Computed values

- beta-Si3N4 (space group P63/m), C on Si's site next to C on Si's site, charge +1, spin 1/2, about Cs symmetry, nucleus: Si with 4 N at 1.71 to 1.77 Å, 3.95 Å from the atom with the most spin, mean of 2 alike: DD-PBE0 on HSE06 geometries spin density integrated over the atom's Voronoi cell 0.003 electrons
- diamond cubic silicon, N_Si–Au_Si center, charge +1, spin 1/2, about C1 symmetry, nucleus: Si with 4 Si at 2.35 to 2.36 Å, 7.84 Å from the atom with the most spin: hybrid DFT (HSE06) spin density integrated over the atom's Voronoi cell 0.031 electrons, integrated s spin density inside the atomic PAW sphere 0.002 electrons, integrated p spin density inside the atomic PAW sphere 0.012 electrons, d contribution to the site's PAW-sphere spin magnetisation 0.001 electrons
- 4H-silicon carbide, Si_i center, 4H polytype, charge +3, spin 1/2, about C3v symmetry, nucleus: C with 4 Si at 1.82 to 1.90 Å, 4.1 Å from the atom with the most spin, mean of 3 alike: r2SCAN on HSE06 geometries (remark: this charge is never the stable one) spin density integrated over the atom's Voronoi cell 0.024 electrons
- monoclinic hafnium oxide, V_O–In_Hf center, charge +2, spin 1/2, on the O site with 3 Hf at a mean 2.08 Å, about C1 symmetry, nucleus: Hf with 7 O at 2.03 to 2.23 Å, 2.19 Å from the atom with the most spin: r2SCAN on HSE06 geometries spin density integrated over the atom's Voronoi cell -0.010 electrons
- alpha-quartz silica (space group P3221), Cu_i–B_Si center, charge -1, spin 1/2, about C2 symmetry, nucleus: Cu with 2 O at 2.07 Å and 1 Si at 2.34 Å, part of the defect and with the most spin: DD-PBE0 on HSE06 geometries (remark: this charge is never the stable one) spin density integrated over the atom's Voronoi cell 0.327 electrons